Calculated properties

compound, symmetry, case, experiment, method, remark, result
MgO, -, Er at the Mg position, -, DD-RSH-CAM, the host's gap may be too wide; this method missed its lab check; 4f levels left out, charge-state transition level (0/1+) referenced to the VBM 8.45 eV; charge-state transition level (0/1+) under the CBM 0.07 eV
m-HfO2, -, "Cr at the Hf position, total magnetic moment 3 μB for q = -1 and 4 μB for q = -2", -, HISS, this method missed its lab check, charge-state transition level (2-/1-) referenced to the VBM 4.99 eV; charge-state transition level (2-/1-) under the CBM 1.58 eV
InP, -, interstitial K, -, r2SCAN+rVV10 with HSE06 band edges + a hydrogenic model with r2SCAN's band mass, a lower state may be missing, charge-state transition level (0/1+) referenced to the VBM 1.41 eV; charge-state transition level (0/1+) under the CBM 0.01 eV
β-Si3N4, -, "Sb at the Si position, spin state with total moment 1 μB for defect charge 0 and 0 μB for defect charge -1, metastable form of the defect at charge 0", -, DD-r2SCAN, it has rearranged away from the named sites; one charge is never the lowest (negative U), charge-state transition level (1-/0) referenced to the VBM 2.35 eV; charge-state transition level (1-/0) under the CBM 4.60 eV
4H-SiC, -, "complex formed by As at the Si position and the C vacancy, lowest-energy configuration for each charge state", -, DFT-HSE06, its two charges lie on unlike sites or axes; not checked against measurements, "charge-state transition level (0/1+) referenced to the VBM 2.16 eV; pressure dependence of the (+1/0) level above E_V, d(E_T − E_V)/dP 0 meV/GPa; pressure coefficient of the (+1/0) transition level relative to the conduction band, as depth below the CBM 2 meV/GPa"
Si, -, "interstitial Mg, total magnetic moment 0 μB for q = +2 and 1 μB for q = +1", "Si (Fd-3m): defect level below the conduction band = 254 meV (for Mg, interstitial double donor, singly ionised Mg+, approximate), defect level below the conduction band = 0.25 eV (for Mg, double donor, second level, interstitial Mg, absorption and ESR)", DFT-r2SCAN, depends on the cell's size; this method missed its lab check, charge-state transition level (1+/2+) referenced to the VBM 0.56 eV; charge-state transition level (1+/2+) under the CBM 0.22 eV
interstitial O in amorphous InGaZnO4 (cooled at 270 K/ps), -, "at a site where it rests at charge 0 as a peroxide ion, with O bonded to Ga at 1.84 Å, Zn at 2.01 Å, and O bonded to In at 2.13 Å", -, DFT-r2SCAN, "a learned potential made the glass; not checked against measurements, and a related check on crystals missed; one site in one model", charge-state transition level (2-/0) referenced to the VBM 0.41 eV
AlN, -, "Ta at the Al position, lowest-energy configuration for each charge state", -, DFT-HSE06, not checked against measurements, "charge-state transition level (0/1+) referenced to the VBM 4.02 eV; pressure dependence of the (+1/0) level above E_V, d(E_T − E_V)/dP 5 meV/GPa; pressure coefficient of the (+1/0) transition level relative to the conduction band, as depth below the CBM 39 meV/GPa"
ordered Hf0.5Zr0.5O2, No. 4, "Ga at the Zr position, ordered phase of the alloy", -, DD-RSH-CAM, this method missed its lab check, charge-state transition level (1-/1+) referenced to the VBM 1.93 eV; charge-state transition level (1-/1+) under the CBM 4.81 eV
tetragonal BaTiO3, P4mm, interstitial P, -, r2SCAN with HSE06 band edges, the perfect host is probably unstable at 0 K; a lower state may be missing; an unsure finite-size correction; the host's gap is unsure, charge-state transition level (3+/5+) referenced to the VBM 1.80 eV; charge-state transition level (3+/5+) under the CBM 1.51 eV
Hf adsorbed on free-standing single-layer 2H-WS2, -, -, -, dielectric-dependent range-separated hybrid r2SCAN, the same atoms are lower as another defect; such values missed their lab check, charge-state transition level (0/1+) referenced to the VBM 1.84 eV; charge-state transition level (0/1+) under the CBM 1.09 eV; (+1/0) charge transition level relative to the vacuum level -4.59 eV; charge-state transition level (1-/0) referenced to the VBM 2.76 eV; charge-state transition level (1-/0) under the CBM 0.17 eV; (0/-1) charge transition level relative to the vacuum level -3.67 eV
InSb, -, Ge at the In position, -, DD-RSH-CAM + a hydrogenic model with r2SCAN's band mass, "an unsure finite-size correction; spin-orbit coupling matters here, and is left out; this method missed its lab check", charge-state transition level (0/1+) referenced to the VBM 0.44 eV; charge-state transition level (0/1+) under the CBM 0.00 eV
α-quartz SiO2, -, "complex formed by Hf at the Si position and interstitial H, total magnetic moment 0 μB for q = +1 and 1 μB for q = 0", -, DFT-r2SCAN, one charge is never the lowest (negative U); this method missed its lab check, charge-state transition level (0/1+) referenced to the VBM 4.78 eV; charge-state transition level (0/1+) under the CBM 1.83 eV
baddeleyite (ZrO2), -, "Sn at the Zr position, lowest-energy configuration for each charge state", -, DFT-r2SCAN, not checked against measurements, "charge-state transition level (2-/0) referenced to the VBM 3.70 eV; pressure dependence of the (0/-2) level above E_V, d(E_T − E_V)/dP 49 meV/GPa; pressure coefficient of the (0/-2) transition level relative to the conduction band, as depth below the CBM -48 meV/GPa"
rutile SnO2, No. 136, Pd at the Sn position, -, r2SCAN with HSE06 band edges, less sure for a partly filled d or f shell; the host's gap may be too narrow, charge-state transition level (0/1+) referenced to the VBM 0.76 eV; charge-state transition level (0/1+) under the CBM 2.09 eV
Au-for-Se substitution in a freestanding 2H-phase WSe2 monolayer, -, -, -, r2SCAN+rVV10, such values missed their lab check, charge-state transition level (0/1+) referenced to the VBM 0.61 eV; charge-state transition level (0/1+) under the CBM 1.10 eV; (+1/0) charge transition level relative to the vacuum level -4.74 eV; charge-state transition level (1-/0) referenced to the VBM 1.54 eV; charge-state transition level (1-/0) under the CBM 0.16 eV; (0/-1) charge transition level relative to the vacuum level -3.80 eV
single Sn-for-B substitution adjacent to adsorbed atomic hydrogen in a monolayer of hexagonal BN in vacuum, -, -, -, dielectric-dependent range-separated hybrid r2SCAN, such values missed their lab check, charge-state transition level (0/1+) referenced to the VBM 0.62 eV; (+1/0) charge transition level relative to the vacuum level -7.23 eV; charge-state transition level (1-/0) referenced to the VBM 6.10 eV; (0/-1) charge transition level relative to the vacuum level -1.74 eV
Ge, -, "complex formed by the vacancy and interstitial F, total magnetic moment 0 μB for q = +1 and 1 μB for q = 0", -, DFT-HSE06, -, charge-state transition level (0/1+) referenced to the VBM 0.07 eV; charge-state transition level (0/1+) under the CBM 0.72 eV
α-Al2O3, No. 167, "interstitial Co, spin state with total moment 0 μB for defect charge +3 and 1 μB for defect charge +2, metastable form of the defect at charge +2", -, DFT-r2SCAN, this method missed its lab check, charge-state transition level (2+/3+) referenced to the VBM 1.76 eV; charge-state transition level (2+/3+) under the CBM 5.39 eV
Hf-for-Mo substitution in a freestanding 2H-phase MoS2 monolayer, -, -, -, dielectric-dependent range-separated hybrid r2SCAN, such values missed their lab check, charge-state transition level (0/1+) referenced to the VBM 0.28 eV; charge-state transition level (0/1+) under the CBM 2.48 eV; (+1/0) charge transition level relative to the vacuum level -6.38 eV; charge-state transition level (1-/0) referenced to the VBM 1.18 eV; charge-state transition level (1-/0) under the CBM 1.57 eV; (0/-1) charge transition level relative to the vacuum level -5.48 eV
YAG (Y3Al5O12), Ia-3d, "Mo on Al's site, on the 16a site with 6 O neighbours at a mean 1.92 Å", -, r2SCAN with HSE06 band edges, less sure for a partly filled d or f shell; an unsure finite-size correction; the host's gap may be too narrow, charge-state transition level (2+/3+) referenced to the VBM 1.81 eV; charge-state transition level (2+/3+) under the CBM 4.44 eV
Si2ON2, No. 36, Co at the Si position, -, r2SCAN with HSE06 band edges, less sure for a partly filled d or f shell; the host's gap may be too narrow; this method missed its lab check, charge-state transition level (0/1+) referenced to the VBM 0.72 eV; charge-state transition level (0/1+) under the CBM 5.89 eV; charge-state transition level (1-/0) referenced to the VBM 1.97 eV; charge-state transition level (1-/0) under the CBM 4.65 eV; charge-state transition level (2-/1-) referenced to the VBM 3.91 eV; charge-state transition level (2-/1-) under the CBM 2.70 eV
F adsorbed on free-standing single-layer 2H-MoTe2, -, -, -, dielectric-dependent range-separated hybrid r2SCAN, such values missed their lab check, charge-state transition level (0/1+) referenced to the VBM 0.61 eV; charge-state transition level (0/1+) under the CBM 1.30 eV; (+1/0) charge transition level relative to the vacuum level -4.79 eV; charge-state transition level (1-/0) referenced to the VBM 0.84 eV; charge-state transition level (1-/0) under the CBM 1.06 eV; (0/-1) charge transition level relative to the vacuum level -4.56 eV
corundum-type Ga2O3, -, As at the Ga position, -, G0W0@r2SCAN + r2SCAN relaxation energies, the host's gap may be too narrow; not converged with the cell's size; not checked against measurements, charge-state transition level (0/2+) referenced to the VBM 3.80 eV
tetragonal GeO2, -, interstitial Cl, -, r2SCAN with HSE06 band edges, a lower state may be missing; a charge may not be stable; the host's gap may be too narrow, charge-state transition level (1+/2+) referenced to the VBM 1.23 eV; charge-state transition level (1+/2+) under the CBM 2.53 eV
Al7BN8, No. 8, "interstitial P, ordered phase of the alloy", -, DFT-HSE06, a lower state may be missing; a charge may not be stable; the host's gap may be too narrow; this method missed its lab check, charge-state transition level (0/1+) referenced to the VBM 3.03 eV; charge-state transition level (0/1+) under the CBM 2.03 eV; charge-state transition level (1-/0) referenced to the VBM 3.13 eV; charge-state transition level (1-/0) under the CBM 1.93 eV
Cl on Sb's site in free-standing monolayer antimonene (buckled honeycomb), -, -, -, dielectric-dependent range-separated hybrid r2SCAN, the same atoms are lower as another defect; such values missed their lab check, charge-state transition level (1-/0) referenced to the VBM 1.87 eV; charge-state transition level (1-/0) under the CBM 0.66 eV; (0/-1) charge transition level relative to the vacuum level -3.76 eV
Sb adsorbed on free-standing single-layer 2H-MoSe2, -, -, -, r2SCAN+rVV10+SOC, such values missed their lab check, charge-state transition level (0/1+) referenced to the VBM 0.22 eV; charge-state transition level (0/1+) under the CBM 1.24 eV; (+1/0) charge transition level relative to the vacuum level -5.26 eV; charge-state transition level (1-/0) referenced to the VBM 1.61 eV; charge-state transition level (1-/0) under the CBM -0.15 eV; (0/-1) charge transition level relative to the vacuum level -3.87 eV
single O adatom on a freestanding 1T-SnS2 monolayer, -, -, -, r2SCAN+rVV10, the same atoms are lower as another defect; one charge is never the lowest in HSE06 (negative U); such values missed their lab check, charge-state transition level (1+/2+) referenced to the VBM -0.07 eV; charge-state transition level (1+/2+) under the CBM 2.02 eV; (+2/+1) charge transition level relative to the vacuum level -7.18 eV; charge-state transition level (0/1+) referenced to the VBM 0.02 eV; charge-state transition level (0/1+) under the CBM 1.93 eV; (+1/0) charge transition level relative to the vacuum level -7.09 eV
As2Se3, No. 12, interstitial Cr, -, DFT-HSE06, a lower state may be missing; less sure for a partly filled d or f shell; this method missed its lab check, charge-state transition level (0/2+) referenced to the VBM 0.70 eV; charge-state transition level (0/2+) under the CBM 0.32 eV